First-principles data

crystal	symmetry	case	functional	remark	formation energy [eV/atom]
Mg2TeCl2	No. 164	-	r2SCAN+D3(BJ)	-	-1.63
BaSrLa2N2O2	No. 160	R3m-ordered, unlike-pair fraction 10%	GGA-PBEsol	-	-2.00
Na3LuCl6	No. 148	-	PET-OMAD-S+D3(BJ) (machine-learned potential)	-	-1.98
Ni2InSn2	No. 156	-	rSCAN	doubtful: it includes the strain energy of another functional's geometry	-0.08
Mg3CdSn2O6	P4mm	-	r2SCAN+rVV10	-	-1.83
ZrTiV3Fe	No. 160	-	PET-OMat-S (machine-learned potential)	-	-0.13
Y2IrZn	No. 123	-	AM05	-	-0.56
AgSn	No. 191	-	LDA	-	0.11
YRu4Sn6	I-42m	-	MS-B86bl	doubtful: it includes the strain energy of another functional's geometry	-0.37
Ni4In3	No. 139	-	SOGGA11	-	-0.03
CdMnGe	P4/nmm	-	r2SCAN+rVV10	-	-0.05
GdPt3Ge	No. 99	-	r²SCAN	-	-0.97
W2MoS5Te	No. 156	-	HSE06+D3(BJ)	doubtful: it includes the strain energy of another functional's geometry	-0.82
Sc6Pd2Ga3Sn	No. 107	-	HSE06	-	-0.76
Ni5AgCu4Sb2	Cm	-	MACE-MPA-0 (machine-learned potential)	-	-0.01
Cr3Mo3Sn2	R-3	-	r²SCAN	-	0.30
Mn5SeTe4	I-4m2	spins ferromagnetic	GGA-PBEsol	-	0.10
InGeTe3	No. 148	-	PBEsol+D3(BJ)	doubtful: it includes the strain energy of another functional's geometry	-0.11
PbAu2SiS4	I222	-	r²SCAN	-	-0.47
SbSnPS6	No. 146	-	MACE-MPA-0 (machine-learned potential)	-	-0.08
Ba3NbFe2S9	No. 164	-	LDA	doubtful: it includes the strain energy of another functional's geometry	-1.22
Mn2Ir4InAl	No. 123	-	rVV10	-	-0.28
Mg2Hg2Se3S	No. 6	-	r2SCAN+rVV10	doubtful: it includes the strain energy of another functional's geometry	-0.84
C2H16Ga9N	No. 4	-	PET-OMat-S+D3(BJ) (machine-learned potential)	-	0.15